Computed values

At the DFT-PBEsol level, Li4SnPbS4Se2 in Cm shows a formation enthalpy of -0.8 eV per atom.
At the PET-OMat-S+D3(BJ) (machine-learned potential) level, Ga4Ge4Te3S in Pm shows a formation enthalpy of -0.3 eV per atom.
At the BEEF-vdW level, an atomically thin sheet of VSnS4 in Pmn2_1 (thickness 1 layer) (remark: doubtful: it includes the strain energy of another functional's geometry) shows a formation enthalpy of -0.5 eV per atom.
At the rev-vdW-DF2 level, Pd10Sn2TeSe3 in Amm2 shows a formation enthalpy of -0.4 eV per atom.
At the r2SCAN+rVV10 level, ScNi2Ag in P4/mmm shows a formation enthalpy of -0.2 eV per atom.
According to DFT-PBEsol, Sc3PdNi2 in P4/mmm has a formation enthalpy of -0.6 eV per atom.
According to DFT-HSE06, ordered Zr0.5Ti0.5Si2 in P-1 (remark: doubtful: it includes the strain energy of another functional's geometry) has a formation enthalpy of -0.6 eV per atom.
According to SCAN+rVV10, Ba2Sr2PbGeS8 in Pm (remark: doubtful: it includes the strain energy of another functional's geometry) has a formation enthalpy of -1.6 eV per atom.
At the DFT-r2SCAN level, Pd4Cu3Sn2 in C2/m shows a formation enthalpy of -0.3 eV per atom.
According to DFT-PBEsol, Ir4Co6NiPtAl4 in Fmmm has a formation enthalpy of -0.3 eV per atom.
According to PET-MAD-S 1.6 (machine-learned potential), Zr3Pt2AuAl3 in P-62m (remark: doubtful: it relaxed to a cell whose proportions differ from the given one's by over 8%) has a formation enthalpy of -1.0 eV per atom.
According to r2SCAN+SOC, Sr2Au3Al6 in P-62m (remark: doubtful: it includes the strain energy of another functional's geometry) has a formation enthalpy of -0.6 eV per atom.
At the DFT (LDA) level, Hf3GaC in Cmcm (remark: doubtful: it includes the strain energy of another functional's geometry) shows a formation enthalpy of -0.7 eV per atom.
At the TM level, Y8SnSb3Te4 in R-3m (remark: doubtful: it includes the strain energy of another functional's geometry) shows a formation enthalpy of -1.3 eV per atom.
At the DFT-r2SCAN level, Ni2SnSb in Pbcm shows a formation enthalpy of -0.3 eV per atom.
According to BEEF-vdW, Sc3Cu2 in P4/mmm (remark: doubtful: it includes the strain energy of another functional's geometry) has a formation enthalpy of -0.2 eV per atom.
According to DFT-PBEsol, Ba4Pd5Rh3Cd4 in Cm has a formation enthalpy of -0.3 eV per atom.
According to r2SCAN+SOC, Hf2PdSi2 in Immm (remark: doubtful: it includes the strain energy of another functional's geometry) has a formation enthalpy of -0.9 eV per atom.
According to PET-OMat-S (machine-learned potential), In2AlSb3 in Cm has a formation enthalpy of 0.0 eV per atom.
At the r2SCAN+rVV10 level, ZrNbIr10 in C2/m shows a formation enthalpy of -0.4 eV per atom.
At the MACE-MPA-0 (machine-learned potential) level, cadmium metagermanate in C2/c shows a formation enthalpy of -1.6 eV per atom.
At the BEEF-vdW level, Sr2Na4Se3S in Cm shows a formation enthalpy of -1.5 eV per atom.
According to optB88-vdW, Cr23C6 in Fm-3m (remark: doubtful: it includes the strain energy of another functional's geometry) has a formation enthalpy of -0.1 eV per atom. Experimentally, it has a formation enthalpy of -328.44 kJ/mol (298 K).
According to r2SCAN+SOC, CeRu2P2 in I4/mmm (remark: doubtful: it includes the strain energy of another functional's geometry) has a formation enthalpy of -1.1 eV per atom.
At the GAM level, Hf5Si4 in P6_3/mcm (remark: doubtful: it includes the strain energy of another functional's geometry) shows a formation enthalpy of -0.9 eV per atom.
At the r2SCAN+D3(BJ) level, HfZrVTeSe5 in P1 shows a formation enthalpy of -1.2 eV per atom.
At the DFT-PBEsol level, NbRu2RhAl2 in P4mm shows a formation enthalpy of -0.6 eV per atom.
At the optB88-vdW level, Sc3Ru2Al in P4/mmm (remark: doubtful: it includes the strain energy of another functional's geometry) shows a formation enthalpy of -0.7 eV per atom.
According to DFT-HSE06, ScSbSe in P4/nmm (remark: doubtful: it includes the strain energy of another functional's geometry) has a formation enthalpy of -1.2 eV per atom.
At the DFT (LDA) level, NbNO in C2/m shows a formation enthalpy of -2.2 eV per atom.
According to PET-OMat-S (machine-learned potential), Ag4In in R-3m has a formation enthalpy of 0.0 eV per atom.
At the DFT-HSE06 level, Au4InSn2 in Pbam (remark: doubtful: it includes the strain energy of another functional's geometry) shows a formation enthalpy of -0.1 eV per atom.